Calculated properties

1. Pd3Sb (101) surface (space group Pmma): r2SCAN meta-GGA surface energy 1.16 J/m2
2. ScTa3C4 (space group Cmmm): r2SCAN meta-GGA shear modulus 222 GPa, Young's modulus 533 GPa